First-principles data

HISS run on interstitial H near the interface of amorphous ZrO2 on amorphous Al2O3, 0.6 Å into the amorphous Al2O3 from interface 1, bonded to 1 O at charge +1, bonded to 1 Al + 1 Zr at charge -1 (remark: one site in one model; a metastable level in HSE06; the H stays a proton, with its electrons on the stack's own atoms; the same calculation in HSE06 missed its lab check) finished: transition level above valence band of amorphous ZrO2 (+1/0) = 5.29 eV, transition level above valence band of amorphous ZrO2 (0/-1) = 3.47 eV